{"formula": "InGaSe2", "case": "sheet", "xc": "LDA", "remark": "doubtful", "CBM depth below vacuum [eV]": 4.52}
{"formula": "bismuth selenide", "case": "2D sheet", "xc": "rSCAN", "CBM depth below vacuum [eV]": 5.09}
{"formula": "Pb3GeSe4", "case": "sheet", "xc": "PBEsol", "remark": "doubtful", "CBM depth below vacuum [eV]": 2.96}
{"formula": "tin telluride", "case": "2D sheet, +1.5% in-plane uniaxial strain perpendicular to the shortest lattice vector", "xc": "PBEsol", "remark": "doubtful: the k-points may have missed a band edge, or a crossing of bands", "CBM depth below vacuum [eV]": 3.52}
{"formula": "WMoS4", "case": "sheet", "xc": "LDA", "CBM depth below vacuum [eV]": 4.20}
{"formula": "Pb3Ge5S3Se5", "case": "2D sheet", "xc": "HSEsol", "remark": "doubtful", "CBM depth below vacuum [eV]": 4.25}
{"formula": "AsSbSTe2", "case": "2D sheet, +3% equibiaxial in-plane strain", "xc": "HSE06@PBE", "remark": "doubtful", "CBM depth below vacuum [eV]": 4.95}
{"formula": "GeBiGaSe4", "case": "2D sheet", "xc": "HSE06@PBE", "CBM depth below vacuum [eV]": 4.61}
{"formula": "platinum ditelluride", "case": "2D sheet", "xc": "HSE06@PBE", "CBM depth below vacuum [eV]": 3.88}
{"formula": "ScGe2SbS5", "case": "2D sheet, -1% equibiaxial in-plane strain", "xc": "HSE06", "remark": "doubtful", "CBM depth below vacuum [eV]": 5.33}
{"formula": "SnGeHf2O6", "case": "sheet, +1% biaxial strain in its plane", "xc": "SCAN", "remark": "doubtful", "CBM depth below vacuum [eV]": 2.68}
{"formula": "PdPtSe2S2", "case": "2D sheet, +2.25% uniaxial strain along the shortest lattice vector, other dimensions fixed", "xc": "PBE", "CBM depth below vacuum [eV]": 4.39}